First-principles data

When the process e⁻ + SnH(CF₃) → SnH + CF₃⁻ (dissociative attachment, gas phase) is calculated with CCSD(T)//ωB97X-D3(BJ) (remark: not checked against measurements), the thermochemical reaction threshold ΔE(0 K) is 0.61 eV.

When the gas-phase ion-pair formation e⁻ + ZrF4(NHMe2) → ZrF4⁻ + HNMe2⁺ + e⁻ is calculated with B2GP-PLYP-D3(BJ)//ωB97X-D3(BJ) (remark: not checked against measurements), the thermochemical reaction threshold ΔE(0 K) is 8.83 eV.

When the gas-phase dissociative electron attachment e⁻ + C2H5Br → CH2BrCH2⁻ (as loosely held pieces) + H (parent molecule: bromoethane) is calculated with PBE0-D3(BJ)//ωB97X-D3(BJ) (remark: not checked against measurements), the thermochemical reaction threshold ΔE(0 K) is 1.13 eV.

We ran B2GP-PLYP-D3(BJ)//ωB97X-D3(BJ) on the gas-phase dissociative electron attachment e⁻ + SiCl2I2 → SiClI2⁻ + Cl (remark: not checked against measurements) and found that its thermochemical reaction threshold ΔE(0 K) is 1.24 eV.

We ran r2SCAN-D4//ωB97X-D3(BJ) on the gas-phase dissociative ionization e⁻ + Hf(NH2)4 → Hf(NH2)3 + NH2⁺ + 2 e⁻ (remark: not checked against measurements) and found that its thermochemical reaction threshold ΔE(0 K) is 15.43 eV.

We ran CCSD(T)//ωB97X-D3(BJ) on the reaction V(OH)₂(g) + e⁻ → V(OH)(g) + OH⁺(g) + 2e⁻ (remark: not checked against measurements) and found that its thermochemical reaction threshold ΔE(0 K) is 18.34 eV.

We ran PBE0-D3(BJ)//ωB97X-D3(BJ) on the H⁻ + SiI₂⁺ ion-pair channel of gas-phase SiHI₂ under electron impact (remark: not checked against measurements) and found that its thermochemical reaction threshold ΔE(0 K) is 10.14 eV.

We ran PBE0-D3(BJ)//ωB97X-D3(BJ) on dissociative electron attachment to gas-phase SiBrI₂ yielding SiI₂⁻ + Br (remark: not checked against measurements) and found that its thermochemical reaction threshold ΔE(0 K) is 0.59 eV.